DFT results

According to r2SCAN+rVV10, orthorhombic MgZnSb4 [F222, #22] has a volume of 29 Å³ per atom.
According to HSE06, orthorhombic Ge2B2As4O13 [Pba2, #32] has a volume of 18 Å³ per atom.